crystal, space group, case, functional, remark, result
Sc2PdCu2, -, "film with its surfaces parallel to the (110) planes, approximately 12 Å thick, indexed in the ordered unit cell, with Au on the outermost Cu sites", r2SCAN meta-GGA, -, density of states within about 0.2 eV of the Fermi level 0.552 states/eV per atom
Ti4CP2N, P-3m1, -, HSEsol, -, density of states within about 0.2 eV of the Fermi level 0.338 states/eV per atom
MnAu2Ag6, C2/m, "(001) face, 12.1 Å slab", DFT (PBEsol), -, density of states within about 0.2 eV of the Fermi level 0.373 states/eV per atom; spin polarisation near the Fermi level -15.69 %; largest spin moment on one atom 4.112 μB
Y3Zn2Ga, -, "film with its surfaces parallel to the (110) planes, thickness ~8 Å, Al replacing the outermost Ga atoms", r2SCAN meta-GGA, -, density of states within about 0.2 eV of the Fermi level 0.721 states/eV per atom
ZrNiCuAl, P-6m2, -, r2SCAN meta-GGA, -, density of states within about 0.2 eV of the Fermi level 0.580 states/eV per atom
VMoFe2, P4/mmm, -, r2SCAN meta-GGA, -, density of states within about 0.2 eV of the Fermi level 0.480 states/eV per atom; mean Fermi velocity 4.013 10⁵ m/s; shear modulus (Hill average) 123.4 GPa; Young's modulus (Hill average) 321.5 GPa; elastic constant C11 504.9 GPa; elastic constant C12 147.1 GPa
InSn3Se4, P4/mmm, "(110) face, 8.9 Å slab", r2SCAN meta-GGA, -, density of states within about 0.2 eV of the Fermi level 0.184 states/eV per atom
Zr4PdAu, P4/mmm, "(110) face, 4.7 Å slab", r2SCAN meta-GGA, -, density of states within about 0.2 eV of the Fermi level 1.241 states/eV per atom
V3Cr4, R3m, "(11-20) surface, 6.1 Å film", DFT (PBEsol), -, density of states within about 0.2 eV of the Fermi level 1.297 states/eV per atom
Nb3WMo2, Cm, "(010) face, 9.6 Å slab", HISS, -, density of states within about 0.2 eV of the Fermi level 0.732 states/eV per atom
BaSr4Ca8, C2/m, "(100) face, 12.6 Å slab", HSE06 hybrid DFT, -, density of states within about 0.2 eV of the Fermi level 1.026 states/eV per atom
Au4In3Sb3, P3m1, -, DFT (PBEsol), -, density of states within about 0.2 eV of the Fermi level 0.388 states/eV per atom
Ba2PtCu, R3m, "(11-20) face, 6.7 Å slab", HSE06 hybrid DFT, -, density of states within about 0.2 eV of the Fermi level 0.542 states/eV per atom
HfTiGe, I4/mmm, -, HSE06 hybrid DFT, -, density of states within about 0.2 eV of the Fermi level 0.674 states/eV per atom
SrMgAg2In2, P-3m1, "(11-20) face, 9.4 Å slab", DFT (PBEsol), doubtful, density of states within about 0.2 eV of the Fermi level 0.580 states/eV per atom
MnCu2Zn6, C2/m, -, HSE12, not the ground state, density of states within about 0.2 eV of the Fermi level 0.227 states/eV per atom; spin polarisation near the Fermi level -23.61 %; largest spin moment on one atom 4.213 μB